LDA predicts that orthorhombic ordered Mg₀.₅Cd₀.₅ZrNi₂In (Amm2) (remark: doubtful: it includes the strain energy of another functional's geometry) has a mixing energy relative to MgZrNi₂In and CdZrNi₂In in the Cmmm structure of -3.535 meV atom⁻¹.